Calculated properties

* Te2SbAsCl2 in No. 8: r2SCAN+D3(BJ) density 4.941 g/cm³, mean distance to the nearest neighbour 2.713 Å, lattice constant a 26.11 Å, lattice constant b 4.008 Å, lattice constant c 6.961 Å, β of the conventional cell 105.3 °
* ZnIn4P4Se in No. 160: DFT-r2SCAN density 4.788 g/cm³, mean distance to the nearest neighbour 2.496 Å, lattice constant a 4.153 Å, lattice constant c 50.68 Å, mean distance from the Se site to its 4 nearest neighbours 2.568 Å